Computed values

HfTiO4 (P21/m); HSE03; calculated lowest direct bandgap: 4.258 eV
Ga5AlN4P2 (Cm); MS2; calculated lowest direct bandgap: 0.164 eV